SiH₂Br₂/C49-TiSi₂(021) (Si-terminated, a < c < b) by rev-vdW-DF2 (remark: some starts fell apart, so it may be short-lived) -> r(Br–Si) within the adsorbate 2.23 Å, longest Si–H bond in the adsorbed species 1.49 Å